Calculated properties

vdW-DF-cx run on ScAlO3 perovskite [Pnma] finished: bulk modulus = 219 GPa; vs experiment: bulk modulus 218 GPa (GdFeO3-type perovskite, isothermal, from high-pressure compression)
PBE0 run on delta′-Al3Li [Pm-3m] finished: bulk modulus = 69 GPa
HSE run on CaTiSiO5 [C2/c] finished: bulk modulus = 136 GPa; vs experiment: bulk modulus 131.4 GPa (titanite structure, A2/a, isothermal, high-pressure phase, fit to data above 3.6 GPa, K' fixed at 4, high-pressure X-ray diffraction)